| compound | space group | method | remark | result | lab value |
|---|---|---|---|---|---|
| β-YF3-structured YF3(010)–Ni(111) interface | - | r2SCAN+rVV10 with HSE06 band edges | - | n-type barrier height 3.92 eV | - |
| P4/mmm NbIr(100) grown on Cc Cu2GeSe3(010) | - | r2SCAN+rVV10 | this method failed a lab check: work of separation | work of interfacial separation 2.86 J/m2 | - |
| AlZn on top of a-HfO2 | - | r²SCAN | a learned potential made the glass; this method failed a lab check: effective work function on HfO₂ | effective metal work function 3.46 eV | - |
| Ca4As2S | I-42d | r2SCAN+rVV10 | - | calculated band gap Eg 2.00 eV | - |
| cubic barium titanate | - | r²SCAN | - | net magnetic moment μ 0.00 μB per atom | - |
| Pm-3m YMg(100) grown on Pca2_1 ZrO2(110) | - | r2SCAN+rVV10 | this method failed a lab check: work of separation | work of interfacial separation 2.56 J/m2 | - |
| Ge(111) contacted by TaN | - | r2SCAN with HSE06 band edges | this method failed a lab check: a barrier's change between two nitrides or other such compounds on Si or Ge | n-type barrier height 0.571 eV; p-type barrier height 0.0812 eV | TaN on Ge: Schottky barrier for electrons = 0.22 eV (n-type, sputtered nitride with 54.2% N) |
| Im-3m Mo(110) grown on P-3m1 CaMg2As2(0001), lattice match 3 | - | r2SCAN+rVV10 | - | smallest cross-interface atomic separation 2.66 Å; interface dipole potential 2.21 eV | - |
| I-42d CuGaSe2(101) grown on Pm-3m BaSnO3(110) | - | r2SCAN+rVV10 | - | work of interfacial separation 0.652 J/m2; smallest cross-interface atomic separation 1.92 Å; interface dipole potential 0.445 eV | - |
| scheelite-structured SrMoO4(112)–Au(111) interface | - | r2SCAN+rVV10 with HSE06 band edges | - | n-type barrier height 1.96 eV | - |
| Fd-3m TiW(111) [bcc (111)] grown on R-3m Sr3P2O8(0001) | - | r2SCAN+rVV10 | - | smallest cross-interface atomic separation 2.16 Å; interface dipole potential 2.98 eV | - |
| Pbam Bi2Al4O9(001) grown on F-43m ZnS(110) | - | r2SCAN+rVV10 | - | work of interfacial separation 0.274 J/m2; smallest cross-interface atomic separation 2.00 Å; interface dipole potential -1.86 eV | - |